tetragonal ordered Hg0.875Cd0.125 [I4/mmm] (no spin) was studied in DFT (r2SCAN), where its enthalpy of formation equals 0.01 eV/atom. hexagonal Cs3Na2SnAs3 [P-62m] was studied in hybrid DFT (HSE06), where its calculated direct gap Eg^dir equals 1.54 eV and its calculated Eg (with SOC) equals 1.29 eV. tetragonal Ti2CoGa8 [P4/mmm] was studied in DFT (r2SCAN), where its crystallographic density Dx equals 7.13 g/cc, its energy above the lowest-energy combination of other phases equals 22 meV per atom, its cohesive energy Ec equals 3.67 eV/atom and its total density of states (TDOS) at EF equals 0.36 per eV per atom. Within r2SCAN+rVV10 with independent particles and HSE06's gap, orthorhombic La2Si4CN6 [Pnma] is found to have an α(589 nm) of 0.00 per μm. Within r2SCAN+rVV10, orthorhombic SeOF2 [Pca21] is found to have a calculated band gap of 4.54 eV. PbGeSe2 [R-3m] was studied in r2SCAN with spin-orbit coupling, where its E_inv (r2SCAN, negative for inverted bands) equals -0.02 eV. cubic LiCaSb [F-43m] was studied in r2SCAN+rVV10, where its net magnetization equals 0.00 μB/atom. Within r2SCAN+rVV10, cubic CsK2P [Fm-3m] is found to have a volume of 32.5 Å³ per atom. Within DFT (r2SCAN), monoclinic Ca2InNbO6 [P21/c] is found to have an electronic dielectric permittivity εel (r2SCAN meta-GGA) of 4.39. Within hybrid DFT (HSE06), tetragonal AuInSnTe4 [I-4] is found to have a calculated band gap of 0.71 eV. rhombohedral WO3 [R3c] was studied in r2SCAN+U, where its polar well depth equals 24.2 meV per atom and its polarization switching barrier equals 24.2 meV per atom. Sr2BrCl3 [Pn-3m] was studied in DFT (r2SCAN), where its ε∞ equals 2.88. tetragonal LiY2Si2 [P4/mbm] was studied in DFT-PBE, where its net magnetization equals 0.00 μB/atom. Within r2SCAN+rVV10, hexagonal AcF3 [P63/mmc] is found to have a net magnetization of 0.00 μB/atom. tetragonal HfGeTe [P4/nmm] was studied in phonons alone in PBEsol, at 300 K, where its 300 K mean free path of conduction electrons equals 16.9 nm. hexagonal Zr5AlPb3 [P63/mcm] was studied in DFT (r2SCAN), where its calculated band gap equals 0.00 eV.